## α-GeSe [Pnma], interstitial Cl
HSE results
remark: the guest may have taken a host atom's site; this charge state isn't settled
d_min(Cl–Ge), q = +3: 2.46 angstrom
d_min(Cl–Ge), q = +1: 2.44 angstrom
d_min(Cl–Ge), q = 0: 2.41 angstrom

## non-crystalline Si3N4 with 4.3 surface NH2 and 4.3 surface NH per square nanometer, reaction N-H* + Hf(NO3)4 → N-Hf(NO3)3* + HNO3 at a full inhibitor layer of acetylacetone (enol) (bound by Hacac + NH2* → C5H7O2* + NH3; 3.4 per nm²), less one molecule per cell,, 1.16 nm² periodic slab, gas held at 10 Pa
transition-state theory on HSE06-D3(BJ)//r²SCAN+rVV10 results
remark: not checked against measurements; from a constrained structure, not a true saddle; its edge-sharing tetrahedra may be unusually reactive; one patch of a glass that a learned potential made; the slab has a lower form; the true top may be higher; with estimated vibrations
Arrhenius parameter E_a for the rate constant from the adsorbed state at 250 °C: 3.00 eV
log10 of the surface reaction rate constant relative to the adsorbed state, k in s⁻¹, T = 250 °C: -15.8
log10 of the reaction probability per surface collision at 250 °C: -23.1

## 4H-SiC(0001), with one OH on each top Si atom, band of the antisymmetric deformation of CH3 bonded to Si (6 modes per cell) at the reacting site after the step O-H* + SiMe3(NMe2) → O-SiMe3* + HNMe2, 1.0 nm² cell
r²SCAN+rVV10 results
remark: an idealized termination; the product may have lower forms
intensity-weighted band center in the harmonic approximation: 1459 1/cm
harmonic frequency of the deuterated isotopologue (D replacing H): 1053 1/cm

## (10-10) 180° domain wall decorated with a nitrogen vacancy in wurtzite GaN, IDB* zigzag wall, q = +1, 99 Å² of wall per defect, wall kept planar as it moves
PBEsol on r²SCAN+rVV10 geometries results
remark: not checked against measurements
activation energy for motion of an equal area of pristine domain wall: 3.305 eV

## amorphous indium gallium zinc oxide with an atomic ratio of In:Ga:Zn = 4:2:3, In atom (bonded to 5 O at 2.10 to 2.41 Å), pristine, quenched model 2
r²SCAN with semicore states results
remark: such values missed their lab check, which had only other elements; a learned potential made the glass; the sign means little, as η is near 1
nuclear quadrupole interaction constant C_Q(¹¹⁵In): 279 MHz

## I-doped β-Ga2O3 (C2/m, 2.78% of O sites substituted, 1.6×10²¹ cm⁻³), periodic array of neutral dopants, site beside 3 Ga (1 of them tetrahedral), at the undoped r2SCAN lattice, no spin-orbit coupling
LAK on r²SCAN geometries results
remark: not checked against measurements; forms that distort the whole host were lower
electron–dopant scattering potential (rms matrix element × cell volume) for states 0.67 Å⁻¹ apart and 1.21 eV from the band edge: 78 eV Å³

## amorphous SiO2 with 4.1 OH/nm², reaction O-[C3H9Si]* + Ru(dmpd)2 → O-Ru(dmpd)* + [C3H9Si]dmpd (Ru(dmpd)2 = bis(2,4-dimethylpentadienyl)ruthenium) at a full inhibitor layer of (dimethylamino)trimethylsilane (bound by SiMe3(NMe2) + H* → SiC3H9* + C2H7N; 2.8 per nm²), 1.45 nm² periodic slab, gas held at 10 Pa
transition-state theory on ωB97M-V//r²SCAN+rVV10 results
remark: not checked against measurements; from a constrained structure, not a true saddle; one patch of a glass that a learned potential made; the slab has a lower form; with estimated vibrations
log10 of the surface reaction rate constant relative to the adsorbed state, k in s⁻¹, T = 250 °C: -30.5

## clean (0001) facet of α-phase Al2O3, ordered monolayer of the carboxylic acid C12H24O2 (R-COOH → RCOO* + H*, R = undecyl, H* on a surface anion)
rev-vdW-DF2 results
remark: not checked against measurements; a small difference, which magnifies errors
incremental reaction energy per added molecule (2.56 → 3.41 nm⁻², negative if exothermic): -3.8 eV
incremental reaction energy per added molecule (3.41 → 5.11 nm⁻², negative if exothermic): -2.7 eV

## zinc-blende BP, point defect Si_P, N_defect = 1e20 cm^-3, charge state -1, free-carrier scattering omitted
HSE06 (partly with r²SCAN force constants) + T-matrix and Boltzmann transport results
remark: the same calculation in r2SCAN missed its lab check on dopants that give free carriers; the change in the bonds probably reaches beyond the atoms calculated
lattice thermal conductivity reduction at 300 K: 7.4 %
additional thermal resistivity at 300 K: 0.15 m K/kW

## free pair of neutral phosphorus and tin atoms, lowest-energy electronic solution found, interaction potential in units of the bare nucleus–nucleus Coulomb energy
scalar-relativistic r²SCAN results
remark: not checked against measurements
screening function Φ(R = 0.6 Å): 0.0454
screening function Φ(R = 0.7 Å): 0.0323
screening function Φ(R = 0.8 Å): 0.0222
screening function Φ(R = 0.9 Å): 0.0154
screening function Φ(R = 1 Å): 0.0109
screening function Φ(R = 1.1 Å): 0.00781

## 2H-WS2 (P63/mmc) with Nb on 3.12% of the W sites (5.7×10²⁰ cm⁻³), bulk layered crystal, periodic array of neutral dopants, at the undoped r2SCAN+rVV10 lattice, no spin-orbit coupling
LAK on r²SCAN+rVV10 geometries results
remark: not checked against measurements
rigid-band Fermi energy measured downward from the valence band edge of the dopant-free host at matched hole density: 0.368 eV
DOS at the Fermi level in the rigid-band approximation (undoped host, same hole density): 2.6e+21 per eV per cm³

## formation of the PH⁺/H⁻ ion pair in electron collisions with free PH2 molecules
B2GP-PLYP-D3(BJ)//ωB97X-D3(BJ) results
remark: not checked against measurements
E_th (thermochemical, 0 K): 12.74 eV

## hydroxylated wurtzite ZnO(0001), with 5.6 bridging OH per nm², surface Zn atom (bonded to 3 O, and to F of the adsorbate; 1.5 Å below the adsorbate-free surface's top heavy atom) beside the adsorbed product of the step O-H* + WF6 → O-WF5* + HF, coverage 0.92 per nm²
r²SCAN ΔSCF on r²SCAN+rVV10 geometries results
remark: its lab check passed, but had no case like this; the slab has an unscreened polarization field; the slab's own field lowers the top's lines by roughly 0.2 eV against the substrate's; the product may have lower forms
Zn 2p3/2 binding energy shift relative to the substrate peak: 0.14 eV
initial-state contribution to the substrate-referenced zinc 2p3/2 binding-energy shift: -0.08 eV

## LuTe3 [Cmcm, No. 63], r2SCAN-relaxed structure, a < c < b
HSE06 + Boltzmann transport with a constant mean free path results
remark: not checked against measurements; without dispersion, so weakly bound layers or chains may lie too far apart
transverse ordinary magnetoresistance Δρ/ρ_0 (three-axis mean, B × mean free path = 100 T·nm): 1.8 %
transverse ordinary magnetoresistance Δρ/ρ_0 (three-axis mean, B × mean free path = 1000 T·nm): 84 %
orbital magnetoresistance with field parallel to current (average of three axes, B times mean free path = 100 T nm): 0.58 %
orbital magnetoresistance with field parallel to current (average of three axes, B times mean free path = 1000 T nm): 15 %

## the gas-phase dissociative electron attachment e⁻ + SiMe2Br → SiMeBr⁻ + CH3
B2GP-PLYP-D3(BJ)//ωB97X-D3(BJ) results
remark: not checked against measurements
E_th (thermochemical, 0 K): 1.43 eV

## In on As's site near the interface of Al2O3 on In-terminated InAs(001), 5.1 Å into the InAs from interface 1, the upper cation-terminated (001) face of InAs against Al2O3, at a site bonded to 4 In
r²SCAN results
remark: one site in one model; the same calculation in HSE06 missed its lab check
effective correlation energy U_eff at charge state -1: 0.30 eV

## the reaction BHBr2* → BHBr* + Br* on Mo(321)
optB88-vdW//rev-vdW-DF2 results
remark: the same calculation in rev-vdW-DF2 missed its lab check
activation energy from the adsorbed reactant: 0.01 eV
transition-state energy referenced to the vapour-phase reactant: -2.76 eV

## GaP [F-43m], Y on Ga's site at the coherent twin boundary on (111), a rotation twin, charge 0
PBEsol on rescaled r²SCAN geometries (VASP) results
remark: not checked against measurements
E_seg at the site nearest the fault plane, negative for binding: -0.058 eV
E_seg at the most stable site near the fault, negative for binding: -0.111 eV

## five-coordinate site of α-AlF3(01-12), reaction Al* + en(g) → Al(en)* (en = ethylenediamine) at a top Al atom (originally bonded to 5 F), in-plane supercell area: 1.92 nm2
HSE06-D3(BJ)//r²SCAN+rVV10 results
remark: not checked against measurements
reaction energy of ligand uptake: -3.19 eV

## monolayer of NbOBr2 isostructural with NbOI2, under +1% biaxial strain, relaxed from a polar initial structure
r²SCAN results
remark: not checked against measurements
calculated bandgap energy: 1.17 eV

## InGaZnO4 [P2/m, No. 10], F_i-H_i associate, Ga and Zn ordered in rows, charge +1, spin 1/2, about C1 symmetry, nucleus: O with 1 Ga at 1.91 Å and 2 Zn at 2.01 to 2.02 Å, with the most spin
r²SCAN on HSE06 geometries results
remark: a lower, rearranged state exists; in a test radical the isotropic part was over 25% off the all-electron value
¹⁷O isotropic hyperfine coupling constant: -83.2 MHz
anisotropic ¹⁷O hyperfine coupling constant b (A∥ = a + 2b): -86.3 MHz

## amorphous indium gallium zinc oxide with an atomic ratio of In:Ga:Zn = 1:1:4, Ga atom (bonded to 4 O at 1.82 to 1.90 Å), pristine, quenched model 4
r²SCAN results
remark: such values missed their lab check; a learned potential made the glass
⁷¹Ga quadrupole coupling C_Q (eQV_zz/h): -18.7 MHz
EFG tensor asymmetry: 0.30

## monoclinic Ga2O3, point defect Cu_Ga, global-minimum configuration found for each charge state
HSE results
remark: not checked against measurements
relaxation volume of the defect with charge 0: -1.0 Å^3

## the transition state in the aqueous oxidation of the Ge-Sn bond of GeH2(OH)-SnH3 (a cluster model of GeSn) by H2O2, 3 further explicit waters, etchant at 1 mol/L, one-step oxidation; at this point: Ge-O forms, Sn-O forms, Ge-Sn breaks, O-O breaks and 2 H transfers
ωB97M-V/SMD//B3LYP-D4 results
remark: probably too high, as this functional overestimates saddles with a long O-O bond
WBI(Ge–Sn_leaving): 0.63
intrinsic atomic orbital (IAO) charge on the Ge center: 0.72 e
net atomic charge of the leaving Sn from IAO population analysis: 0.64 e
Wiberg bond order (WBO) of the forming germanium–oxygen bond: 0.29